First-principles data

FeRh2Ge (iron rhodium germanide) (I4/mmm, #139), parallel spins / MGGAC / magnetic moment 1.0 μB per atom; vs measured: FeRh2Ge (L21 type, tetragonally distorted, I4/mmm): saturation moment per atom 0.547 μB (77 K, in 3 kOe field, may be unsaturated)